DFT results

1. La4AuN2 [Cmcm]: DFT (r2SCAN) nitrogen electric field gradient (V<sub>zz</sub>) 1.08 ×10²¹ V/m², EFG asymmetry parameter η at the N site 0.09, magnitude of C<sub>Q</sub>(N) 0.533 MHz, highest N NQR frequency 0.412 MHz
2. monoclinic Na<sub>3</sub>Cr<sub>3</sub>MoO<sub>8</sub> [C2/m, no. 12]: hybrid DFT (HSE06) calculated minimum direct energy gap 1.65 eV
3. monoclinic C<sub>16</sub>H<sub>17</sub>BrO<sub>4</sub> [P2<sub>1</sub>, no. 4]: r²SCAN+SOC energy separation of the spin-split valence bands 3 meV, conduction-band spin splitting 0.00 meV
4. Ba4NpZr3O12 [Im-3m]: r²SCAN+U E<sub>f</sub> -3.60 eV atom⁻¹
5. orthorhombic Mn<sub>4</sub>Co<sub>3</sub>Ru [Pmmm, no. 47]: DFT (r2SCAN) mean atomic volume 12.0 Å³/atom
6. orthorhombic Te<sub>2</sub>I [Pnma, no. 62]: r²SCAN+rVV10 E<sub>f</sub> -0.07 eV atom⁻¹
7. orthorhombic LaHfCu<sub>10</sub> [Pmmm, no. 47]: DFT (r2SCAN) CIELAB lightness L* 79, CIE 1976 a* coordinate 2, b* coordinate in CIELAB colour space 7, CIELAB chroma C* 7
8. monoclinic RhIrB [P2<sub>1</sub>/m, no. 11]: DFT (r2SCAN) ⟨q<sub>Bader</sub>⟩(Rh) -0.06 e, ⟨q<sub>Bader</sub>⟩(Ir) -0.24 e, ⟨q<sub>Bader</sub>⟩(B) 0.30 e
9. orthorhombic Ti<sub>2</sub>ZnN [Cmcm, no. 63]: DFT (r2SCAN) mean imaginary part of the interband dielectric function from 800 to 2500 nm 34
10. tetragonal Th<sub>2</sub>Al [I4/mcm, no. 140]: DFT (r2SCAN) ⟨q<sub>Bader</sub>⟩(Th) 0.47 e, ⟨q<sub>Bader</sub>⟩(Al) -0.94 e
11. orthorhombic La<sub>4</sub>AuGaO [Cmcm, no. 63]: DFT (r2SCAN) Bader volume averaged over La sites 25.4 Å3, Bader volume averaged over Au sites 39.4 Å3, Bader volume averaged over Ga sites 37.6 Å3, Bader volume averaged over O sites 13.4 Å3
12. rhombohedral Sc<sub>2</sub>Au<sub>4</sub>ZnSn [R-3m, no. 166]: DFT (r2SCAN) electron occupation of the 3d subshell per scandium atom 2.0, DOS-weighted average of E − E<sub>F</sub> over occupied Sc 3d states -2.65 eV, electron occupation of the 5d subshell per gold atom 9.7, DOS-weighted average of E − E<sub>F</sub> over occupied Au 5d states -5.10 eV, electron occupation of the 3d subshell per zinc atom 10, DOS-weighted average of E − E<sub>F</sub> over occupied Zn 3d states -7.61 eV
13. rhombohedral CsGd(SO<sub>4</sub>)<sub>2</sub> [R32, no. 155]: DFT (r2SCAN) Bader volume averaged over Cs sites 37.0 Å3, Bader volume averaged over Gd sites 15.4 Å3, Bader volume averaged over S sites 3.5 Å3, Bader volume averaged over O sites 17.5 Å3
14. orthorhombic CaYCuS<sub>3</sub> [Pnma, no. 62]: DFT (r2SCAN) closest Cu–S contact distance 2.28 Å, closest Y–S contact distance 2.74 Å, closest Ca–S contact distance 2.86 Å
15. monoclinic Ba<sub>8</sub>Sn<sub>2</sub>Sb [C2/m, no. 12]: DFT (r2SCAN) (remark: metallic, and in good metals electrons carry most of the heat) Pugh's ratio B/G 1.68, v<sub>l</sub> 2.54 km s⁻¹, transverse sound velocity 1.47 km s⁻¹, average elastic wave velocity v<sub>m</sub> 1.63 km s⁻¹, T<sub>Debye</sub> 134 K, κ<sub>min</sub> 0.23 W/(m·K)
16. orthorhombic Cu<sub>7</sub>Ag [Cmmm, no. 65]: DFT (r2SCAN) imaginary part of the dielectric constant due to interband transitions at 0.5 eV 6.4, imaginary part of the dielectric constant due to interband transitions at 0.75 eV 1.9, imaginary part of the dielectric constant due to interband transitions at 1 eV 0.84, imaginary part of the dielectric constant due to interband transitions at 1.25 eV 0.43, imaginary part of the dielectric constant due to interband transitions at 1.5 eV 0.29, imaginary part of the dielectric constant due to interband transitions at 2 eV 6.9
17. SrCu12 [I4/mmm]: DFT (r2SCAN) electron occupation of the 3d subshell per copper atom 9.8, DOS-weighted average of E − E<sub>F</sub> over occupied Cu 3d states -2.98 eV
18. monoclinic La<sub>2</sub>YIn<sub>3</sub>Te<sub>6</sub> [C2/m, no. 12]: r²SCAN+rVV10 energy spacing of the two uppermost valence bands 1.54 eV
19. SrCuAs [P63/mmc]: DFT (r2SCAN) ⟨q<sub>Bader</sub>⟩(Sr) 1.42 e, ⟨q<sub>Bader</sub>⟩(Cu) -0.12 e, ⟨q<sub>Bader</sub>⟩(As) -1.30 e
20. orthorhombic RbNa<sub>2</sub>AgO<sub>2</sub> [Pnnm, no. 58]: DFT (r2SCAN) electron m* (∥ b) 0.65 m_e, effective electron mass in the c direction 1.0 m_e, effective mass of electrons along the crystallographic a axis 1.1 m_e
21. monoclinic FrFeP [C2/m, no. 12]: hybrid DFT (HSE06) calculated bandgap energy 0.00 eV
22. orthorhombic Li<sub>2</sub>Tl [Cmcm, no. 63]: DFT (r2SCAN) unscreened Drude plasma energy 5.66 eV, minimum unscreened ħω_p over polarizations 4.68 eV, lowest plasmon frequency 10.38 eV, plasmonic quality factor −ε<sub>1</sub>/ε<sub>2</sub> at 633 nm 0.55, solar absorptance of an opaque sample 37 %, visible light transmittance of a 10 nm film 35 %
23. tetragonal MgNbMoO<sub>6</sub> [P4<sub>2</sub>nm, no. 102]: hybrid DFT (HSE06) magnitude of the largest Mo magnetic moment within atomic spheres 0.52 μ_B
24. cubic NbVWRu [F-43m, no. 216]: DFT (r2SCAN) electron occupation of the 4d subshell per niobium atom 4.2, DOS-weighted average of E − E<sub>F</sub> over occupied Nb 4d states -3.18 eV, electron occupation of the 3d subshell per vanadium atom 3.8, DOS-weighted average of E − E<sub>F</sub> over occupied V 3d states -2.35 eV, electron occupation of the 5d subshell per tungsten atom 5.1, DOS-weighted average of E − E<sub>F</sub> over occupied W 5d states -2.58 eV
25. orthorhombic CaIn<sub>4</sub> [Imma, no. 74]: DFT (r2SCAN) electronic density of states at the Fermi level N(E<sub>F</sub>) 0.44 per eV per atom
26. tetragonal Ca<sub>4</sub>Bi<sub>2</sub>Sb [I-42d, no. 122]: r²SCAN+rVV10 magnitude of C<sub>Q</sub>(Bi) 172 MHz, highest Bi NQR frequency 28.3 MHz, antimony electric field gradient (V<sub>zz</sub>) 5.20 ×10²¹ V/m², EFG asymmetry parameter η at the Sb site 0.00, magnitude of C<sub>Q</sub>(Sb) 68.2 MHz, highest Sb NQR frequency 20.5 MHz
27. Ca2MoF8 [C2/m]: r²SCAN+U magnitude of C<sub>Q</sub>(Mo) 6.66 MHz, highest Mo NQR frequency 1.81 MHz
28. monoclinic Na<sub>3</sub>Cu<sub>2</sub>O<sub>4</sub> [P2<sub>1</sub>/c, no. 14]: DFT (r2SCAN) magnetic moment 0.00 μB/atom
29. tetragonal K<sub>2</sub>LiReO<sub>4</sub> [I-4, no. 82]: DFT (r2SCAN) E<sub>f</sub> -1.87 eV atom⁻¹
30. Fe2RhGe [F-43m]: DFT (r2SCAN) unscreened Drude plasma energy 5.40 eV, lowest plasmon frequency 9.03 eV, plasmonic quality factor −ε<sub>1</sub>/ε<sub>2</sub> at 633 nm 0.34, solar absorptance of an opaque sample 42 %, visible light transmittance of a 10 nm film 26 %, mean imaginary part of the interband dielectric function from 800 to 2500 nm 20
31. orthorhombic TiIr<sub>2</sub> [Cmmm, no. 65]: DFT (r2SCAN) ε′(633 nm) 17, absorptive part ε<sub>2</sub> of the complex permittivity for 633 nm light 35
32. hexagonal MgAuIn [P-62m, no. 189]: DFT (r2SCAN) imaginary part of the dielectric constant due to interband transitions at 0.5 eV 116, imaginary part of the dielectric constant due to interband transitions at 0.75 eV 69, imaginary part of the dielectric constant due to interband transitions at 1 eV 48, imaginary part of the dielectric constant due to interband transitions at 1.25 eV 31, imaginary part of the dielectric constant due to interband transitions at 1.5 eV 24, imaginary part of the dielectric constant due to interband transitions at 2 eV 20